Calculated properties

r²SCAN+rVV10 run on P2O2Cl2F2 (P21/m) finished: volume = 18.9 Å³ per atom